We ran PBEsol barriers and modes in the five-frequency model on dilute Sb in Ag (350 °C, +1 GPa) (remark: positive pressure is hydrostatic tension) and found that its common logarithm of the diffusion constant of the solute in cm²/sec is -13.89.
When Sb in Cu at 320 °C and −1.5 GPa is calculated with PBEsol barriers and modes in the five-frequency model (remark: positive pressure is hydrostatic tension), the common logarithm of the diffusion constant of the solute in cm²/sec is -17.26.